Calculated properties

Cl5 Mn1 Rb1 Tl2 in I4/mcm
functional: r²SCAN+U+rVV10 shifted to the HSE06 gap
refractive index n (λ → ∞): 1.92
high-frequency dielectric constant ε∞: 3.70
optical constant n at 589 nm: 1.98
zero-frequency electronic birefringence Δn(0): 0.037
birefringence value (Δn) at λ = 589 nm: 0.046
Abbe's number: 23

Cr1 Mg2 S8 Y3 in R3̄m
functional: r²SCAN shifted to the HSE06 gap
refractive index n (λ → ∞): 2.32
high-frequency dielectric constant ε∞: 5.38
optical constant n at 589 nm: 2.48
zero-frequency electronic birefringence Δn(0): 0.017
birefringence value (Δn) at λ = 589 nm: 0.027
photon energy at which the direct absorption coefficient reaches 1 μm⁻¹: 2.66 eV

S6 Sn1 U2 in C2/m
functional: r²SCAN+rVV10 shifted to the HSE06 gap
refractive index n (λ → ∞): 2.82
high-frequency dielectric constant ε∞: 7.97
optical constant n at 589 nm: 2.89
zero-frequency electronic birefringence Δn(0): 0.217
birefringence value (Δn) at λ = 589 nm: 0.123
photon energy at which the direct absorption coefficient reaches 1 μm⁻¹: 1.67 eV

C₆H₉AsO₆ in R3c
functional: r²SCAN+rVV10 shifted to the HSE06 gap
refractive index n (λ → ∞): 1.62
high-frequency dielectric constant ε∞: 2.62
optical constant n at 589 nm: 1.64
zero-frequency electronic birefringence Δn(0): 0.059
birefringence value (Δn) at λ = 589 nm: 0.065
Abbe's number: 47

In2 Se3 Zr1 in P2₁/m
functional: r²SCAN+rVV10 shifted to the HSE06 gap
refractive index n (λ → ∞): 3.76
high-frequency dielectric constant ε∞: 14.2
optical constant n at 589 nm: 4.20
zero-frequency electronic birefringence Δn(0): 0.189
birefringence value (Δn) at λ = 589 nm: 0.382
photon energy at which the direct absorption coefficient reaches 1 μm⁻¹: 0.52 eV

In1 Se3 Sn1 in P3̄1m
functional: r²SCAN+rVV10 shifted to the HSE06 gap
refractive index n (λ → ∞): 3.04
high-frequency dielectric constant ε∞: 9.24
optical constant n at 589 nm: 3.79
zero-frequency electronic birefringence Δn(0): 0.415
birefringence value (Δn) at λ = 589 nm: 0.642
photon energy at which the direct absorption coefficient reaches 1 μm⁻¹: 1.50 eV

C₈H₂₀N₄P₂S₂ in P2₁/c
functional: r²SCAN+rVV10 shifted to the HSE06 gap
refractive index n (λ → ∞): 1.77
high-frequency dielectric constant ε∞: 3.14
optical constant n at 589 nm: 1.83
zero-frequency electronic birefringence Δn(0): 0.250
birefringence value (Δn) at λ = 589 nm: 0.322
Abbe's number: 16

Mg7Si8O22F2 in Pnnm
functional: r²SCAN shifted to the HSE06 gap
refractive index n (λ → ∞): 1.56
high-frequency dielectric constant ε∞: 2.43
optical constant n at 589 nm: 1.57
zero-frequency electronic birefringence Δn(0): 0.003
birefringence value (Δn) at λ = 589 nm: 0.003
Abbe's number: 85
observed: Mg7Si8O22F2 (cummingtonite, monoclinic): refractive index = 1.59 (at 589 nm, middle principal value)

Mg1 Mo1 Nb1 O6 in P4₂nm
functional: r²SCAN+U shifted to the HSE06 gap
refractive index n (λ → ∞): 2.44
high-frequency dielectric constant ε∞: 5.93
optical constant n at 589 nm: 2.66
zero-frequency electronic birefringence Δn(0): 0.054
birefringence value (Δn) at λ = 589 nm: 0.099
photon energy at which the direct absorption coefficient reaches 1 μm⁻¹: 1.96 eV

F17 Mn12 O7 in P1
functional: r²SCAN+U shifted to the HSE06 gap
refractive index n (λ → ∞): 2.24
high-frequency dielectric constant ε∞: 5.02
optical constant n at 589 nm: 2.18
zero-frequency electronic birefringence Δn(0): 1.013
birefringence value (Δn) at λ = 589 nm: 1.074
photon energy at which the direct absorption coefficient reaches 1 μm⁻¹: 1.34 eV

Cs3 Dy2 S6 Y1 in C2/m
functional: r²SCAN+rVV10 shifted to the HSE06 gap
refractive index n (λ → ∞): 2.17
high-frequency dielectric constant ε∞: 4.72
optical constant n at 589 nm: 2.27
zero-frequency electronic birefringence Δn(0): 0.053
birefringence value (Δn) at λ = 589 nm: 0.067
Abbe's number: 16

Na2 O6 Rb3 Re1 in C2/m
functional: r²SCAN shifted to the HSE06 gap
refractive index n (λ → ∞): 1.88
high-frequency dielectric constant ε∞: 3.55
optical constant n at 589 nm: 1.96
zero-frequency electronic birefringence Δn(0): 0.031
birefringence value (Δn) at λ = 589 nm: 0.035
Abbe's number: 15

Bi1 O4 V1 in Pbcn
functional: r²SCAN shifted to the HSE06 gap
refractive index n (λ → ∞): 2.36
high-frequency dielectric constant ε∞: 5.57
optical constant n at 589 nm: 2.47
zero-frequency electronic birefringence Δn(0): 0.050
birefringence value (Δn) at λ = 589 nm: 0.070
Abbe's number: 17
observed: refractive index = 2.51 (pucherite, orthorhombic, at 671 nm, greatest principal value, lithium line)

At4 In1 Tl3 in I4/mmm
functional: r²SCAN+rVV10 shifted to the HSE06 gap
refractive index n (λ → ∞): 2.73
high-frequency dielectric constant ε∞: 7.43
optical constant n at 589 nm: 3.20
zero-frequency electronic birefringence Δn(0): 0.007
birefringence value (Δn) at λ = 589 nm: 0.069
photon energy at which the direct absorption coefficient reaches 1 μm⁻¹: 1.63 eV

C6 Fe1 K2 N6 Ni1 in Fm3̄m
functional: r²SCAN shifted to the HSE06 gap
refractive index n (λ → ∞): 1.70
high-frequency dielectric constant ε∞: 2.89
optical constant n at 589 nm: 1.72
Abbe's number: 44
photon energy at which the direct absorption coefficient reaches 1 μm⁻¹: 6.93 eV
calculated E_onset − Eg: 1.82 eV

C₁₄H₃₂Cl₈Fe₂N₄O₆ in P1̄
functional: r²SCAN+rVV10 shifted to the HSE06 gap
refractive index n (λ → ∞): 1.68
high-frequency dielectric constant ε∞: 2.83
optical constant n at 589 nm: 1.72
zero-frequency electronic birefringence Δn(0): 0.026
birefringence value (Δn) at λ = 589 nm: 0.031
Abbe's number: 26

Ba2 In2 O5 in C2/c
functional: r²SCAN shifted to the HSE06 gap
refractive index n (λ → ∞): 2.02
high-frequency dielectric constant ε∞: 4.08
optical constant n at 589 nm: 2.11
zero-frequency electronic birefringence Δn(0): 0.058
birefringence value (Δn) at λ = 589 nm: 0.080
photon energy at which the direct absorption coefficient reaches 1 μm⁻¹: 2.61 eV

I6 K2 Mn1 Sn1 in R3̄
functional: r²SCAN+U+rVV10 shifted to the HSE06 gap
refractive index n (λ → ∞): 2.21
high-frequency dielectric constant ε∞: 4.87
optical constant n at 589 nm: 2.40
zero-frequency electronic birefringence Δn(0): 0.028
birefringence value (Δn) at λ = 589 nm: 0.033
photon energy at which the direct absorption coefficient reaches 1 μm⁻¹: 2.82 eV

Cl1 N1 Rb1 in P2₁/c
functional: r²SCAN+rVV10 shifted to the HSE06 gap
refractive index n (λ → ∞): 1.44
high-frequency dielectric constant ε∞: 2.08
optical constant n at 589 nm: 1.45
zero-frequency electronic birefringence Δn(0): 0.036
birefringence value (Δn) at λ = 589 nm: 0.037
Abbe's number: 54

thorium brannerite (ThTi₂O₆)
functional: r²SCAN shifted to the HSE06 gap
refractive index n (λ → ∞): 2.14
high-frequency dielectric constant ε∞: 4.58
optical constant n at 589 nm: 2.20
zero-frequency electronic birefringence Δn(0): 0.038
birefringence value (Δn) at λ = 589 nm: 0.044
Abbe's number: 27

Cs6 O6 Po1 in R3̄
functional: r²SCAN shifted to the HSE06 gap
refractive index n (λ → ∞): 1.89
high-frequency dielectric constant ε∞: 3.57
optical constant n at 589 nm: 1.96
zero-frequency electronic birefringence Δn(0): 0.009
birefringence value (Δn) at λ = 589 nm: 0.012
photon energy at which the direct absorption coefficient reaches 1 μm⁻¹: 3.13 eV

natrochalcite-type NaNi₂H₃S₂O₁₀
functional: r²SCAN+U shifted to the HSE06 gap
refractive index n (λ → ∞): 1.66
high-frequency dielectric constant ε∞: 2.77
optical constant n at 589 nm: 1.68
zero-frequency electronic birefringence Δn(0): 0.038
birefringence value (Δn) at λ = 589 nm: 0.040
Abbe's number: 64

Cu1 K2 O7 P2 in Pnma
functional: r²SCAN shifted to the HSE06 gap
refractive index n (λ → ∞): 1.56
high-frequency dielectric constant ε∞: 2.45
optical constant n at 589 nm: 1.58
zero-frequency electronic birefringence Δn(0): 0.087
birefringence value (Δn) at λ = 589 nm: 0.105
Abbe's number: 42

La2 Mo1 O6 Zn1 in P1̄
functional: r²SCAN+U shifted to the HSE06 gap
refractive index n (λ → ∞): 2.26
high-frequency dielectric constant ε∞: 5.11
optical constant n at 589 nm: 2.28
zero-frequency electronic birefringence Δn(0): 0.103
birefringence value (Δn) at λ = 589 nm: 0.107
photon energy at which the direct absorption coefficient reaches 1 μm⁻¹: 1.94 eV

NaEuP3O9 in P-1
functional: r²SCAN shifted to the HSE06 gap
refractive index n (λ → ∞): 1.58
high-frequency dielectric constant ε∞: 2.51
optical constant n at 589 nm: 1.60
zero-frequency electronic birefringence Δn(0): 0.028
birefringence value (Δn) at λ = 589 nm: 0.030
Abbe's number: 56

Ba2 Br8 Cs1 La1 in Pmmm
functional: r²SCAN+rVV10 shifted to the HSE06 gap
refractive index n (λ → ∞): 1.78
high-frequency dielectric constant ε∞: 3.17
optical constant n at 589 nm: 1.81
zero-frequency electronic birefringence Δn(0): 0.014
birefringence value (Δn) at λ = 589 nm: 0.015
Abbe's number: 35

B5 Co1 O10 Sm1 in P2₁/c
functional: r²SCAN+U shifted to the HSE06 gap
refractive index n (λ → ∞): 1.76
high-frequency dielectric constant ε∞: 3.09
optical constant n at 589 nm: 1.77
zero-frequency electronic birefringence Δn(0): 0.039
birefringence value (Δn) at λ = 589 nm: 0.041
Abbe's number: 69

Cr1 O12 V5 in C2
functional: r²SCAN+U shifted to the HSE06 gap
refractive index n (λ → ∞): 2.33
high-frequency dielectric constant ε∞: 5.41
optical constant n at 589 nm: 2.71
zero-frequency electronic birefringence Δn(0): 0.222
birefringence value (Δn) at λ = 589 nm: 0.489
photon energy at which the direct absorption coefficient reaches 1 μm⁻¹: 2.23 eV

Cs1 Na2 Se4 V1 in I4̄2m
functional: r²SCAN+rVV10 shifted to the HSE06 gap
refractive index n (λ → ∞): 2.29
high-frequency dielectric constant ε∞: 5.25
optical constant n at 589 nm: 2.81
zero-frequency electronic birefringence Δn(0): 0.000
birefringence value (Δn) at λ = 589 nm: 0.089
photon energy at which the direct absorption coefficient reaches 1 μm⁻¹: 1.98 eV

Cl1 F6 Na1 in C2/m
functional: r²SCAN+rVV10 shifted to the HSE06 gap
refractive index n (λ → ∞): 1.85
high-frequency dielectric constant ε∞: 3.41
optical constant n at 589 nm: 1.93
zero-frequency electronic birefringence Δn(0): 0.079
birefringence value (Δn) at λ = 589 nm: 0.098
Abbe's number: 14

Cl6 In1 Rb1 Tl2 in R3̄
functional: r²SCAN+rVV10 shifted to the HSE06 gap
refractive index n (λ → ∞): 1.82
high-frequency dielectric constant ε∞: 3.31
optical constant n at 589 nm: 1.86
zero-frequency electronic birefringence Δn(0): 0.004
birefringence value (Δn) at λ = 589 nm: 0.004
Abbe's number: 29

BiInTe in Pnma
functional: r²SCAN shifted to the HSE06 gap+SOC
refractive index n (λ → ∞): 4.22
high-frequency dielectric constant ε∞: 17.9
optical constant n at 589 nm: 4.35
zero-frequency electronic birefringence Δn(0): 0.932
birefringence value (Δn) at λ = 589 nm: 1.183
photon energy at which the direct absorption coefficient reaches 1 μm⁻¹: 0.47 eV